Simulation summary

clean TiN (100) facet, MoO2Cl2 adsorbed on a full inhibitor layer of CF3C2H4SH (bound by CF3C2H4SH → C3H4SF3* + ½ H2; 5.6 per nm²), in-plane cell area 1.78 nm²
functional: r2SCAN+rVV10
remark: its electronic state is in doubt
shortest distance from the molecule's Mo to an inhibitor's F: 3.16 Å
height of the precursor's Mo above the undisturbed layer's top heavy atom: 2.8 Å
net Bader charge of the adsorbed molecule: 0.02 e

non-crystalline HfO₂ with 6.7 surface OH groups per square nanometer, reaction O-H* + Si(nPr)Cl3 → O-Si(nPr)Cl2* + HCl (Si(nPr)Cl3 = trichloro(propyl)silane), 10 Pa gas pressure, 1.19 nm² cell
functional: transition-state theory on r2SCAN+rVV10
remark: this method missed its lab check on sticking probabilities; a higher saddle may lie on the way; includes a rearrangement of the surface; one patch of a glass that a learned potential made; other bonds change too; the saddle may be that of another motion
Arrhenius activation energy of the reaction from the adsorbed state (250 °C): 0.43 eV
log10 of the prefactor of the reaction from the adsorbed state in s⁻¹ (250 °C): 13.2
log10 of the rate constant of the reaction from the adsorbed state in s⁻¹ (250 °C): 9.0